Q: What does r²SCAN ΔSCF on r²SCAN+rVV10 geometries give for a surface Ti atom (bonded to 8 Si, and to Cl of the adsorbate; level with the adsorbate-free surface's top heavy atom; one of 3 alike) beside reacted SiMeCl3 (split into CH3Cl2Si (on Si and Ti) and Cl (on Ti)) on pristine C54 TiSi2(001) (adsorbed at an areal density of 0.64/nm²) (remark: its lab check passed, but had no case like this; the thin slab distorts; the surface is metastable, as it has a lower form; other products may be lower)?
A: The core-level Ti 2p3/2 binding-energy shift (relative to the substrate's own line) is 0.59 eV, the initial-state part of the Ti 2p3/2 shift (relative to the substrate's own line) is 0.94 eV and the final-state (screening) part of the Ti 2p3/2 shift (relative to the substrate's own line) is -0.35 eV.

Q: What does PBEsol ΔSCF on r²SCAN+rVV10 geometries give for a surface Ti atom (bonded to 5 O, and to F of the adsorbate; 2.4 Å below the adsorbate-free surface's top heavy atom) beside reacted F2 (split into 2 × F (on Ti)) on chlorinated rutile TiO2(110), with 2.6 terminal Cl and 2.6 bridging Cl per nm² (coverage 0.87 per nm²) (remark: its lab check passed, but had no case like this; the substrate's Ti line converged slowly; other products may be lower; less sure for a transition metal in a compound)?
A: The core-level Ti 2p3/2 binding-energy shift (relative to the substrate's own line) is -0.04 eV.

Task: estimate the PBEsol ΔSCF on r²SCAN+rVV10 geometries result for a surface Ti atom (bonded to 3 O and 3 N, and to C of the adsorbate; 0.9 Å below the adsorbate-free surface's top heavy atom) beside intact adsorbed CF2 on TiN(111), with a full layer of O in the places of the next N, and H on one O in three (coverage 1.08 per nm²) (remark: its lab check passed, but had no case like this; an idealized termination; at best metastable, as a reacted form is lower).
Answer: core-level Ti 2p3/2 binding-energy shift (relative to the substrate's own line) 0.20 eV